DFT results

| Crystal | Symmetry | Case | Theory | Shortest distance between the two Zn atoms [Å] |
|---|---|---|---|---|
| V9Zn2Si16 | P1 | close pair | r²SCAN | 2.496 |